Computed values

Calculations on the aqueous cleavage of the Si-H bond of SiH2(CH3)-H (a cluster model of hydrogen-rich SiC or SiCO) by F⁻ (extra explicit waters: 3, etchant: 1 M, mechanism: associative) with r²SCAN-D4/SMD//B3LYP-D4 (remark: this method missed its lab check) yield a Gibbs energy barrier at 25 °C (largest rise from the reactants or any minimum reached first) of 90.6 kJ/mol and a log10 of the Eyring rate per bond in s⁻¹ (25 °C, 1 mol/L of etchant) of -3.1.

Calculations on the Fe<sub>i</sub> defect in C in Fd-3m, #227 (net charge +2 e) with HSE06 (remark: from a small supercell, whose images affect the defect strongly) yield an on-site force constant of Fe (softest direction) of 55.9 eV/Å², an on-site force constant of Fe (intermediate direction) of 56.5 eV/Å² and an on-site force constant of Fe (stiffest direction) of 56.5 eV/Å².